First-principles data

With r²SCAN, we obtain for cesium arsenide (Cs$_3$As$_7$) (space group P1, No. 1) a formation energy from the elements of -0.5 eV/atom.
With r2SCAN+rVV10, we obtain for MoPoSe$_2$ (space group P-6m2, No. 187) a formation energy from the elements of -0.5 eV/atom.
Calculations on calcium magnesium phosphide (Ca$_2$MgP$_2$) (space group Cmc2$_1$, No. 36) with r2SCAN+rVV10 yield a formation energy from the elements of -1.3 eV/atom.
With r²SCAN, we obtain for LuP₃O₉ (lutetium metaphosphate) (space group C222₁) a formation energy from the elements of -2.7 eV/atom.
With r2SCAN+rVV10, we obtain for BiSb$_3$O$_6$ (space group P-1, No. 2) a formation energy from the elements of -1.4 eV/atom.
Calculations on technetium carbide (Tc$_3$C) (space group P6$_3$/mmc, No. 194) with r²SCAN yield a formation energy from the elements of 0.2 eV/atom.
With r²SCAN, we obtain for LiC$_2$O$_2$ (space group I-4, No. 82) a formation energy from the elements of -1.1 eV/atom.
With r2SCAN+rVV10, we obtain for KGaH4 (space group I41/amd) a formation energy from the elements of -0.2 eV/atom.
Calculations on LiCu2B (space group Cmcm) with r2SCAN+rVV10 yield a formation energy from the elements of 0.1 eV/atom.
Calculations on barium silver copper telluride (BaAg$_2$CuTe$_3$) (space group Pm, No. 6) with r²SCAN yield a formation energy from the elements of -0.6 eV/atom.
Calculations on rubidium thallium titanium oxide (RbTlTiO$_3$) (space group Cmcm, No. 63) with r²SCAN yield a formation energy from the elements of -2.3 eV/atom.
Calculations on TeIBr (space group P21/c) with optB86b-vdW yield a formation energy from the elements of 0.0 eV/atom.
With GGA-PBEsol, we obtain for rhodium palladium silicide (RhPdSi) (space group F-43m, No. 216) a formation energy from the elements of -0.8 eV/atom.
With r2SCAN+D4, we obtain for Nb2CSe2 (space group P-3m1) a formation energy from the elements of -0.9 eV/atom.
Calculations on intermetallic Ba$_2$Au$_2$Tl (space group P4/mbm, No. 127) with r²SCAN yield a formation energy from the elements of -0.7 eV/atom.
With r²SCAN, we obtain for CsNaZrTe3 (space group Cmcm) a formation energy from the elements of -1.1 eV/atom.
With r²SCAN, we obtain for barium lutetium palladium phosphide (BaLuPd$_2$P$_2$) (space group P6$_3$/mmc, No. 194) a formation energy from the elements of -1.2 eV/atom.
With r²SCAN, we obtain for intermetallic Ag$_2$Cd (space group Cmcm, No. 63) a formation energy from the elements of -0.1 eV/atom.
With r²SCAN, we obtain for VSiB (space group I4$_1$/amd, No. 141) a formation energy from the elements of -0.6 eV/atom.
With r²SCAN, we obtain for Mn$_2$BaGe$_2$O$_7$ (space group Cmcm, No. 63) a formation energy from the elements of -2.1 eV/atom.
With r2SCAN+rVV10, we obtain for NbS$_2$Cl$_2$ (space group Cc, No. 9) a formation energy from the elements of -1.3 eV/atom.
With r2SCAN+rVV10, we obtain for AuBaTeCl (space group P4/nmm, No. 129) a formation energy from the elements of -1.6 eV/atom.
Calculations on Tl$_2$TeO$_3$ (thallium tellurite) (space group C2, No. 5) with optB86b-vdW yield a formation energy from the elements of -0.9 eV/atom.
With r²SCAN, we obtain for intermetallic BaCa$_2$Cu$_6$Zn$_9$ (space group P6/mmm, No. 191) a formation energy from the elements of -0.2 eV/atom.
With r²SCAN, we obtain for intermetallic LiInGa (space group Cmcm, No. 63) a formation energy from the elements of -0.2 eV/atom.
Calculations on intermetallic LiPdBi (space group I4mm, No. 107) with r2SCAN+rVV10 yield a formation energy from the elements of -0.4 eV/atom.
Calculations on MgHgS$_4$C$_4$N$_4$ (space group P-1, No. 2) with r²SCAN yield a formation energy from the elements of 0.0 eV/atom.
Calculations on Sc$_2$CBr$_2$ (space group P-3m1, No. 164) with HSE06+D3 yield a formation energy from the elements of -1.5 eV/atom.
Calculations on bismuth gallium oxide (BiGaO$_3$) (space group R3c, No. 161) with r²SCAN yield a formation energy from the elements of -1.6 eV/atom.
Calculations on intermetallic LaCoSn$_2$ (space group Cmcm, No. 63) with r²SCAN yield a formation energy from the elements of -0.5 eV/atom.
Calculations on AcAsTe$_3$S (space group P4/nmm, No. 129) with r2SCAN+rVV10 yield a formation energy from the elements of -1.0 eV/atom.
With r²SCAN, we obtain for Rb$_4$NO$_2$I$_3$ (space group C2, No. 5) a formation energy from the elements of -1.4 eV/atom.